Within r2SCAN, the (111) surface of α-BaZn2As2 in Pnma is found to have a surface energy of 0.68 J/m2.
The (311) face of Zn3Hf3O in No. 227 was studied in r2SCAN+rVV10, where its surface energy equals 1.97 J/m2.
The (114) face of chalcopyrite cadmium germanium arsenide in No. 122 was studied in r2SCAN+rVV10 (remark: may be polar), where its surface energy equals 0.83 J/m2.
Within r2SCAN, the (100) face of CoSb2-type rhodium diphosphide is found to have a surface energy of 1.18 J/m2.
The (110) face of InAg2BS4 in No. 82 was studied in r2SCAN, where its surface energy equals 0.38 J/m2.
Within r2SCAN+rVV10, the (111) face of HgRb2Se2 in No. 55 is found to have a surface energy of 0.30 J/m2.
The (10-13) surface of TiNbB4 in P6/mmm was studied in r2SCAN+rVV10, where its surface energy equals 3.29 J/m2.
The (010) face of BeMo2B in No. 38 was studied in r2SCAN, where its surface energy equals 3.77 J/m2.
The (103) surface of FeCo4Al3 in P4/mmm was studied in r2SCAN, where its surface energy equals 2.51 J/m2.
Within r2SCAN, the (0001) surface of Co3Ru4 in R-3m is found to have a surface energy of 2.47 J/m2.
Within r2SCAN, the (104) face of AlAg3 in No. 129 is found to have a surface energy of 0.83 J/m2.
The (10-1) surface of Hg2Ge2As3P in C2 was studied in r2SCAN+rVV10, where its surface energy equals 0.71 J/m2.
Within r2SCAN, the (10-14) face of BaHfB2O6 in No. 148 is found to have a surface energy of 0.80 J/m2.
Within r2SCAN, the (111) face of AuRh2Zr in No. 123 is found to have a surface energy of 1.98 J/m2.
The (130) face of Ni5B3 in No. 63 (spin polarization neglected) was studied in r2SCAN, where its surface energy equals 1.86 J/m2.
The (111) surface of Sc2NiSi3 in Fmmm (no spin) was studied in r2SCAN, where its surface energy equals 1.28 J/m2.
Within r2SCAN, the (100) face of CoSc3Ge2 in No. 62 is found to have a surface energy of 1.49 J/m2.
Within r2SCAN+rVV10, the (20-1) face of Ga7SbSe20 in No. 8 (remark: perhaps lowered by a distortion) is found to have a surface energy of 0.17 J/m2.
Within r2SCAN, the (100) face of ZnNbTi2 in No. 139 is found to have a surface energy of 1.98 J/m2.
The (11-1) face of IrMgO4 in No. 13 was studied in r2SCAN, where its surface energy equals 1.00 J/m2.
Within r2SCAN, the (011) face of CuNi2Y2 in No. 71 (spin polarization neglected) is found to have a surface energy of 1.34 J/m2.
The (114) face of Sn4Ga8Mg3PbN16 in No. 119 was studied in r2SCAN (remark: may be polar), where its surface energy equals 1.43 J/m2.
Within r2SCAN+rVV10, the (001) face of PbSbO2I in No. 107 is found to have a surface energy of 0.38 J/m2.
Within r2SCAN, the (111) face of B33 NiHf in No. 63 (spin polarization neglected) is found to have a surface energy of 1.97 J/m2.